Relaxed structures from a DFT study of anatase TiO2 with 1 Sc for Ti and 1 Cl for O in 16 formula units; lowest arrangement found, stress-free

They can include metastable forms, forms that only their symmetry keeps from distorting, and reference structures, such as a clean host or a free molecule. Many lattices were held, and may come from another functional. Learned potentials proposed many of the starting structures, and made any amorphous part.

A crystal, started in the anatase structure (ScTi15O31Cl), loosely relaxed in PBEsol with the lattice free:
{"group": "Pm", "cell": {"a": 7.556, "b": 7.689, "c": 9.588, "beta": 90.35}, "sites": [["Cl", "1b", 0.3562, 0.5, 0.5183], ["O", "1a", 0.2356, 0, 0.541], ["O", "1a", 0.2483, 0, 0.962], ["O", "1a", 0.4974, 0, 0.7965], ["O", "1a", 0.5058, 0, 0.2092], ["O", "1a", 0.7479, 0, 0.9634], ["O", "1a", 0.7764, 0, 0.5509], ["O", "1a", 0.9958, 0, 0.8016], ["O", "1a", 0.9961, 0, 0.214], ["O", "1b", 0.0025, 0.5, 0.2148], ["O", "1b", 0.2469, 0.5, 0.9777], ["O", "1b", 0.4992, 0.5, 0.2203], ["O", "1b", 0.5062, 0.5, 0.8113], ["O", "1b", 0.7377, 0.5, 0.5484], ["O", "1b", 0.7474, 0.5, 0.9755], ["O", "1b", 0.9846, 0.5, 0.8056], ["O", "2c", 0.0011, 0.2644, 0.4627], ["O", "2c", 0.2399, 0.2411, 0.7012], ["O", "2c", 0.2498, 0.2427, 0.2944], ["O", "2c", 0.4992, 0.2486, 0.0496], ["O", "2c", 0.5079, 0.2088, 0.4581], ["O", "2c", 0.7418, 0.2494, 0.712], ["O", "2c", 0.7525, 0.2544, 0.2967], ["O", "2c", 0.9971, 0.2485, 0.0487], ["Sc", "1b", 0.2453, 0.5, 0.7664], ["Ti", "1a", 0.2472, 0, 0.7592], ["Ti", "1a", 0.5005, 0, 0.0068], ["Ti", "1a", 0.7494, 0, 0.7531], ["Ti", "1a", 0.9956, 0, 0.0086], ["Ti", "1b", 0.496, 0.5, 0.0132], ["Ti", "1b", 0.743, 0.5, 0.7562], ["Ti", "1b", 0.9916, 0.5, 0.0086], ["Ti", "2c", 0.2369, 0.2259, 0.4976], ["Ti", "2c", 0.5048, 0.2472, 0.2526], ["Ti", "2c", 0.7434, 0.2473, 0.508], ["Ti", "2c", 0.9988, 0.252, 0.2496]]}

A crystal, started in the anatase structure (1 Cl, 31 O, 1 Sc and 15 Ti atoms), loosely relaxed in PBEsol with the lattice free:
48
Lattice="7.5617 -0.0082 0.0215 -0.0083 7.6668 0.0214 0.0269 0.0265 9.6152" pbc="T T T"
Ti 3.829 3.812 0.042
Ti 7.532 3.789 0.093
Ti 3.812 7.638 0.058
O 0.013 1.899 0.38
O 3.787 1.908 0.39
O 0.019 5.729 0.434
O 3.779 5.744 0.441
O 0.039 3.816 2.04
O 3.722 3.829 1.986
O 3.827 7.642 2.029
O 7.494 7.619 1.971
Ti 3.813 1.921 2.346
Ti 7.518 1.838 2.371
Ti 3.797 5.734 2.394
Ti 7.527 5.737 2.429
O 1.893 1.781 2.701
O 5.659 1.947 2.695
O 1.895 5.81 2.84
O 5.662 5.675 2.855
O 0.032 1.528 4.257
O 3.693 2.081 4.309
O 3.772 5.641 4.426
O 7.529 6.071 4.402
Ti 1.909 1.682 4.616
Sc 5.665 1.925 4.83
Ti 1.992 5.937 4.786
Ti 5.733 5.8 4.91
Cl 1.12 3.803 4.993
O 5.769 3.92 5.316
O 2.103 7.668 5.315
O 5.443 7.62 5.352
O 1.965 1.946 6.78
O 1.967 5.679 6.758
O 5.744 1.926 6.936
O 5.765 5.761 6.903
Ti 5.693 0.076 7.225
Ti 5.738 3.886 7.233
Ti 1.938 0.147 7.3
Ti 1.94 3.888 7.376
O 0.053 7.659 7.63
O 0.03 3.833 7.72
O 3.832 3.834 7.661
O 3.809 7.653 7.706
O 1.93 0.044 9.228
O 1.931 3.881 9.245
O 5.702 3.881 9.308
O 5.705 7.669 9.27
Ti 7.572 7.636 9.652

A crystal, started in the anatase structure (1 Cl, 31 O, 1 Sc and 15 Ti atoms), loosely relaxed in PBEsol with the lattice free:
48
Lattice="7.576 -0.0021 -0.0268 -0.0021 7.6569 -0.0141 -0.0334 -0.0175 9.6145" pbc="T T T"
Cl 0.792 5.76 0.213
O 3.709 5.751 0.249
O 4.025 1.926 0.345
O 7.449 1.924 0.439
O 3.674 0.083 1.893
O 3.678 3.777 1.895
O 7.493 3.873 1.93
O 7.493 7.646 1.916
Ti 3.791 1.928 2.318
Sc 3.726 5.761 2.37
Ti 7.558 1.825 2.468
Ti 7.536 5.664 2.577
O 1.848 1.931 2.798
O 5.639 1.934 2.826
O 5.689 5.807 2.883
O 1.802 5.814 2.968
O 3.753 1.874 4.373
O 7.541 1.859 4.382
O 7.532 5.637 4.472
O 3.756 5.687 4.54
Ti 1.892 1.901 4.805
Ti 5.611 1.899 4.808
Ti 5.601 5.727 4.817
Ti 1.896 5.724 4.875
O 1.864 3.793 5.221
O 5.641 3.79 5.205
O 1.853 7.638 5.219
O 5.649 7.639 5.196
O 1.908 1.894 6.751
O 5.63 1.893 6.787
O 5.717 5.722 6.793
O 1.825 5.722 6.87
Ti 5.643 3.811 7.142
Ti 5.64 7.621 7.132
Ti 1.903 -0.004 7.187
Ti 1.902 3.775 7.187
O 3.777 7.61 7.546
O 7.545 0.059 7.587
O 7.546 3.726 7.587
O 3.78 3.836 7.557
O 1.904 0.319 9.136
O 1.905 3.506 9.138
O 5.679 3.926 9.176
O 5.674 7.547 9.165
Ti 7.455 0.182 9.508
Ti 7.459 3.635 9.515
Ti 3.708 0.037 9.597
Ti 3.712 3.837 9.593

A crystal, started in the anatase structure (1 Cl, 31 O, 1 Sc and 15 Ti atoms), loosely relaxed in PBEsol with the lattice free:
48
Lattice="7.5728 0.0002 0.002 0.0002 7.6807 -0.0144 0.0026 -0.0177 9.5893" pbc="T T T"
Ti 7.546 7.672 0.046
Ti 3.826 7.635 0.05
O 3.738 1.832 0.429
O 0.066 1.92 0.414
O 7.502 5.768 0.392
O 3.864 5.805 0.502
O 7.564 0.007 1.988
O 7.565 3.845 1.962
O 3.8 -0.004 2.057
O 3.787 3.832 2.094
Ti 3.826 1.846 2.349
Ti 7.528 1.922 2.372
Ti 3.812 5.655 2.393
Ti 7.541 5.738 2.357
O 1.883 1.947 2.779
O 5.695 1.928 2.761
O 1.887 5.8 2.776
O 5.69 5.768 2.802
O 3.803 1.878 4.343
O 0.001 5.76 4.335
O 7.555 1.893 4.374
O 3.78 5.768 4.425
Ti 1.888 1.994 4.634
Ti 1.916 5.895 4.685
Ti 5.653 1.933 4.819
Ti 5.72 5.773 4.798
O 5.666 3.834 5.149
O 1.85 0.039 5.237
O 5.661 -0.009 5.202
O 1.851 3.785 5.191
O 1.703 5.774 6.679
O 5.891 5.769 6.736
O 5.546 1.904 6.76
Cl 2.643 1.906 7.062
Ti 5.58 3.876 7.132
Ti 1.749 4.03 7.19
Ti 5.607 7.65 7.152
Ti 1.782 7.477 7.279
O 0.01 3.68 7.476
O 3.827 4.165 7.477
O 0.008 0.11 7.6
O 3.835 7.348 7.634
O 5.764 3.769 9.076
O 1.81 3.975 9.097
O 5.7 0.042 9.19
O 1.887 7.545 9.185
Sc 3.793 3.826 9.575
Ti 7.556 3.795 9.581

A crystal, started in the anatase structure (ScTi15O31Cl), relaxed in PBEsol with the lattice free:
{"group": "Pm", "cell": {"a": 7.568, "b": 7.656, "c": 9.62, "beta": 90.34}, "sites": [["Cl", "1b", 0.1388, 0.5, 0.7406], ["O", "1a", 0.2531, 0, 0.2772], ["O", "1a", 0.2646, 0, 0.7114], ["O", "1a", 0.5079, 0, 0.0367], ["O", "1a", 0.5126, 0, 0.4448], ["O", "1a", 0.7231, 0, 0.7011], ["O", "1a", 0.7531, 0, 0.2831], ["O", "1a", 0.9926, 0, 0.0423], ["O", "1a", 0.9956, 0, 0.4495], ["O", "1b", 0.002, 0.5, 0.449], ["O", "1b", 0.0037, 0.5, 0.0381], ["O", "1b", 0.2537, 0.5, 0.291], ["O", "1b", 0.4962, 0.5, 0.0427], ["O", "1b", 0.5083, 0.5, 0.4534], ["O", "1b", 0.7533, 0.5, 0.287], ["O", "1b", 0.7619, 0.5, 0.7053], ["O", "2c", 0.0018, 0.2511, 0.2041], ["O", "2c", 0.2515, 0.244, 0.9592], ["O", "2c", 0.2661, 0.2671, 0.5561], ["O", "2c", 0.5009, 0.2633, 0.7928], ["O", "2c", 0.5042, 0.251, 0.2049], ["O", "2c", 0.7494, 0.2588, 0.9569], ["O", "2c", 0.7594, 0.2504, 0.5419], ["O", "2c", 0.9924, 0.2058, 0.7961], ["Sc", "1a", 0.2556, 0, 0.4932], ["Ti", "1a", 0.0008, 0, 0.247], ["Ti", "1a", 0.5022, 0, 0.2444], ["Ti", "1a", 0.7527, 0, 0.4949], ["Ti", "1b", 0.2534, 0.5, 0.4874], ["Ti", "1b", 0.5084, 0.5, 0.247], ["Ti", "1b", 0.7561, 0.5, 0.5016], ["Ti", "1b", 0.999, 0.5, 0.2422], ["Ti", "2c", 0.2656, 0.228, 0.7576], ["Ti", "2c", 0.5035, 0.2512, 0.0039], ["Ti", "2c", 0.7583, 0.2444, 0.7461], ["Ti", "2c", 0.9965, 0.246, 0.0008]]}

A crystal, started in the anatase structure (ScTi15O31Cl), relaxed in r2SCAN+rVV10 with the lattice free:
{"group": "Pm", "cell": {"a": 7.569, "b": 7.67, "c": 9.608, "beta": 90.29}, "sites": [["Cl", "1b", 0.1409, 0.5, 0.744], ["O", "1a", 0.253, 0, 0.2761], ["O", "1a", 0.2716, 0, 0.7113], ["O", "1a", 0.5102, 0, 0.0361], ["O", "1a", 0.5123, 0, 0.4447], ["O", "1a", 0.7206, 0, 0.7019], ["O", "1a", 0.7529, 0, 0.283], ["O", "1a", 0.9903, 0, 0.0425], ["O", "1a", 0.9951, 0, 0.4501], ["O", "1b", 0.0016, 0.5, 0.4494], ["O", "1b", 0.0049, 0.5, 0.0382], ["O", "1b", 0.2536, 0.5, 0.2908], ["O", "1b", 0.4943, 0.5, 0.0425], ["O", "1b", 0.508, 0.5, 0.4539], ["O", "1b", 0.7531, 0.5, 0.2864], ["O", "1b", 0.7631, 0.5, 0.7054], ["O", "2c", 0.0017, 0.251, 0.2043], ["O", "2c", 0.2515, 0.2405, 0.9598], ["O", "2c", 0.2643, 0.2672, 0.5556], ["O", "2c", 0.5004, 0.2661, 0.7926], ["O", "2c", 0.5044, 0.2511, 0.2049], ["O", "2c", 0.7498, 0.26, 0.9569], ["O", "2c", 0.7588, 0.2502, 0.5418], ["O", "2c", 0.9928, 0.2033, 0.7953], ["Sc", "1a", 0.2552, 0, 0.4927], ["Ti", "1a", 0.0008, 0, 0.2472], ["Ti", "1a", 0.5026, 0, 0.2437], ["Ti", "1a", 0.7517, 0, 0.4949], ["Ti", "1b", 0.2527, 0.5, 0.4874], ["Ti", "1b", 0.5083, 0.5, 0.247], ["Ti", "1b", 0.7558, 0.5, 0.5021], ["Ti", "1b", 0.9987, 0.5, 0.2419], ["Ti", "2c", 0.2654, 0.2272, 0.7574], ["Ti", "2c", 0.5038, 0.2515, 0.0037], ["Ti", "2c", 0.7582, 0.2441, 0.7461], ["Ti", "2c", 0.997, 0.2454, 0.0009]]}

A crystal, started in the anatase structure (ScTi15O31Cl), relaxed in LDA with the lattice free:
{"group": "Pm", "cell": {"a": 7.509, "b": 7.591, "c": 9.532, "beta": 90.3}, "sites": [["Cl", "1b", 0.136, 0.5, 0.7389], ["O", "1a", 0.2532, 0, 0.277], ["O", "1a", 0.265, 0, 0.7117], ["O", "1a", 0.5078, 0, 0.036], ["O", "1a", 0.5124, 0, 0.4453], ["O", "1a", 0.7223, 0, 0.7017], ["O", "1a", 0.7532, 0, 0.2832], ["O", "1a", 0.993, 0, 0.042], ["O", "1a", 0.9958, 0, 0.4502], ["O", "1b", 0.0022, 0.5, 0.4491], ["O", "1b", 0.0036, 0.5, 0.0374], ["O", "1b", 0.2538, 0.5, 0.2902], ["O", "1b", 0.4965, 0.5, 0.0423], ["O", "1b", 0.5077, 0.5, 0.454], ["O", "1b", 0.7532, 0.5, 0.2874], ["O", "1b", 0.7625, 0.5, 0.7062], ["O", "2c", 0.0019, 0.2511, 0.2047], ["O", "2c", 0.2515, 0.2452, 0.9598], ["O", "2c", 0.2664, 0.2665, 0.5558], ["O", "2c", 0.5009, 0.264, 0.7926], ["O", "2c", 0.5046, 0.251, 0.2052], ["O", "2c", 0.7498, 0.259, 0.9569], ["O", "2c", 0.7593, 0.2505, 0.5416], ["O", "2c", 0.9934, 0.2048, 0.7958], ["Sc", "1a", 0.2557, 0, 0.4935], ["Ti", "1a", 0.0015, 0, 0.2473], ["Ti", "1a", 0.5028, 0, 0.2445], ["Ti", "1a", 0.7526, 0, 0.4953], ["Ti", "1b", 0.2536, 0.5, 0.4876], ["Ti", "1b", 0.5077, 0.5, 0.2467], ["Ti", "1b", 0.7559, 0.5, 0.5009], ["Ti", "1b", 0.9993, 0.5, 0.2423], ["Ti", "2c", 0.264, 0.2284, 0.7576], ["Ti", "2c", 0.5038, 0.2511, 0.0034], ["Ti", "2c", 0.7573, 0.2448, 0.7464], ["Ti", "2c", 0.9973, 0.2461, 0.0008]]}
